{"compound": "corundum (Al2O3)", "system": "substitutional Zn impurity at the Al site paired with a substitutional Zn impurity at the Al site, charge -1, spin 1/2, about C1 symmetry, nucleus: Zn with 6 O at 1.92 to 2.16 Å, part of the defect, 2.08 Å from the atom with the most spin", "method": "DD-PBE0 on HSE06 geometries", "remark": "HSE06, which gave the structure, may spread the hole too far; the isotropic part lacks core polarization", "a_iso(⁶⁷Zn) [MHz]": -45.8, "⁶⁷Zn dipolar hyperfine coupling T (A∥ = a_iso + 2T) [MHz]": 9.92}
{"compound": "wurtzite OZn", "space_group": "P6_3mc, #186", "system": "substitutional Re impurity at the Zn site, charge +2, spin 3/2, about Cs symmetry, nucleus: Zn with 4 O at 1.94 to 1.99 Å, 3.55 Å from the atom with the most spin, mean of 2 alike", "method": "r²SCAN on HSE06 geometries", "remark": "the isotropic part lacks core polarization", "a_iso(⁶⁷Zn) [MHz]": 11.0, "⁶⁷Zn dipolar hyperfine coupling T (A∥ = a_iso + 2T) [MHz]": 0.56}
{"compound": "wurtzite AlN", "space_group": "P6_3mc, #186", "system": "substitutional Zn impurity at the Al site paired with a substitutional Y impurity at the Al site, charge 0, spin 1/2, about Cs symmetry, nucleus: Zn with 4 N at 1.97 to 2.07 Å, part of the defect, 2.07 Å from the atom with the most spin", "method": "DD-PBE0 on HSE06 geometries", "remark": "the isotropic part lacks core polarization", "a_iso(⁶⁷Zn) [MHz]": -34.9, "⁶⁷Zn dipolar hyperfine coupling T (A∥ = a_iso + 2T) [MHz]": 4.98}
{"compound": "C-type O3Y2", "system": "substitutional Zn impurity at the Y site, charge -2, spin 1/2, on the Y site with 6 O at a mean 2.28 Å, about C1 symmetry, nucleus: Zn with 3 O at 2.00 to 2.07 Å, part of the defect and with the most spin", "method": "HSE06", "remark": "this charge is never the stable one; the isotropic part lacks core polarization", "a_iso(⁶⁷Zn) [MHz]": 305, "⁶⁷Zn dipolar hyperfine coupling T (A∥ = a_iso + 2T) [MHz]": 12.0}